Calculated properties

PbSn2S3 (P-3m1), -2.25% uniaxial strain along [1-100] by GGA-PBEsol => computed band gap 0.0 eV